Within MVS, the (110) surface of Mg3Au2Zn (P4/mmm) (11.7 Å film) is found to have a vacuum work function of 4.08 eV.
Bismuth incorporated on the tellurium sublattice in ordered HfS<sub>1.75</sub>Te<sub>0.25</sub> (#6) (substitution level 1/4) was studied in r²SCAN+D3(BJ), where its a-axis lattice constant equals 6.363 Å, its unit-cell edge length b equals 3.628 Å, its lattice parameter c equals 12.32 Å, its mean distance between the dopant and its 3 nearest neighbours equals 3.043 Å and its volume change per atom equals 0.182 %.
The (10-10) surface of TiRhP (P-62m) (21.5 Å film) was studied in MS-PBEl, where its vacuum work function equals 3.57 eV.
Mg substituting for Al in Ti2AlN (P63/mmc) (1 in 8) was studied in r2SCAN, where its D(E) averaged from about 0.4 eV below to about 0.4 eV above E<sub>F</sub> equals 0.442 states/eV per atom.
Within PBEsol, the (11-20) surface of Ti4AuZnC2 (P-6m2) (4.5 Å film) is found to have a surface formation energy of 2.33 J/m².
Within HSEsol, a SrTiNiAs<sub>2</sub>(100) slab (#119) (5.9-Å-thick slab) is found to have a D(E) averaged from about 0.2 eV below to about 0.2 eV above E<sub>F</sub> of 0.100 states/eV per atom and a largest local spin magnetic moment μ<sub>spin</sub> of 0.840 μ_B.
a LaAg<sub>2</sub>SnGe(100) slab (#107) (8.8-Å-thick slab) was studied in r2SCAN, where its D(E) averaged from about 0.2 eV below to about 0.2 eV above E<sub>F</sub> equals 0.459 states/eV per atom.
Within PBEsol, a neutral Ir vacancy (site 2 of 3) in Sc3Ir2Co (P-3m1) (36-atom cell, from the pure elements) is found to have a formation energy E<sub>f</sub> of 1.90 eV.